## O at the Σ9 (221)[1-10] symmetric tilt grain boundary in fcc Cu, interstitial, 2.61 solute atoms/nm²
r2SCAN results
minimum O-Cu distance: 2.03 Å
O solute Bader net charge: -1.11 e
normal expansion relative to the clean grain boundary: 0.13 Å